Compound  Symmetry  Theory  Effective mass of electrons [mₑ]
magnesium germanium nitride (MgGeN2)  P63/mmc, No. 194  PBEsol+SOC  0.18